DFT results

Q: What does RPBE//r2SCAN+rVV10 give for the removal of one surface atom as SiF4(g) on Si(100)-(2×1), with one Cl on each dimer atom, after replacing 5.1 Cl per nm² by F (1.18 nm² cell) (remark: not checked against measurements; an upper bound)?
A: The removal energy at the easiest site found, with any ligands taken from the surface is 3.36 eV.

Task: estimate the r2SCAN+rVV10 result for the removal of one surface atom as H2O(g) on initially bare rutile TiO2(110), after adsorbing 3.5 HBr per nm² (1.15 nm² cell) (remark: not checked against measurements; an upper bound; sensitive to the slab's thickness).
Answer: removal energy at the easiest site found, with any ligands taken from the surface 2.38 eV

Task: estimate the rev-vdW-DF2//r2SCAN+rVV10 result for the removal of one surface atom as GeBr(g) on HBr-adsorbed Ge(100) (θ = 0.8 HBr/nm², clean starting surface: p(2×2), buckled dimers) (1.28 nm² cell) (remark: not checked against measurements; an upper bound).
Answer: removal energy at the easiest site found, with any ligands taken from the surface 4.24 eV

Q: What does r2SCAN+rVV10 give for the removal of one surface atom as Ni(g) on bare NiAl(110) (0.92 nm² cell) (remark: not checked against measurements; an upper bound)?
A: The removal energy at the easiest site found, with any ligands taken from the surface is 5.87 eV.

Q: What does HSE06//r2SCAN+rVV10 give for the removal of one surface atom as H2O(g) on initially bare bixbyite In2O3(111), after adsorbing 3.4 HCl per nm² (1.78 nm² cell) (remark: not checked against measurements; an upper bound)?
A: The removal energy at the easiest site found, with any ligands taken from the surface is 0.66 eV.

Task: estimate the RPBE//r2SCAN+rVV10 result for the removal of one surface atom as AlCl3(g) on clean Al(100) surface after uptake of 9.4 Cl atoms/nm² (1.27 nm² cell) (remark: not checked against measurements; a rebuilt layer, which a real surface needn't reach; an upper bound).
Answer: removal energy at the easiest site found, with any ligands taken from the surface 0.04 eV

Q: What does r2SCAN+rVV10 give for the removal of one surface atom as SiO(g) on H/Si₀.₅Ge₀.₅(100)-(2×1) (one H per dimer atom) + 13.1 O(ads) per nm² (1.23 nm² cell) (remark: not checked against measurements; a rebuilt layer, which a real surface needn't reach; an upper bound; one random arrangement of the alloy)?
A: The removal energy at the easiest site found, with any ligands taken from the surface is 5.70 eV.

Task: estimate the r2SCAN+rVV10 result for the removal of one surface atom as Cu(g) on clean Cu(111) surface after uptake of 1.5 F atoms/nm² (0.66 nm² cell) (remark: not checked against measurements; an upper bound).
Answer: removal energy at the easiest site found, with any ligands taken from the surface 4.83 eV